Calculated properties

[optB88-vdW//rev-vdW-DF2] Ru(0001) slab with adsorbed atomic F (remark: the same calculation in rev-vdW-DF2 missed its lab check on binding energies): ΔG_ads (harmonic approximation, 200 °C, 10 Pa) = -3.26 eV, ΔG_ads (harmonic approximation, 300 °C, 10 Pa) = -3.06 eV, ΔG_ads (harmonic approximation, 400 °C, 10 Pa) = -2.86 eV